Computed values

When the band of the Ti-O stretch of O bonded to Hf and Ti (mixed with the bend of OH bonded to two Hf; one mode per cell) at the reacting site after the step O-H* + TiCl4 → O-TiCl3* + HCl on hydroxylated monoclinic HfO2(-111), with 2.3 terminal OH and 2.3 bridging OH per nm² (1.3 nm² cell) is calculated with PBEsol (remark: the product may have lower forms), the average length of the stretching bonds is 1.737 angstrom.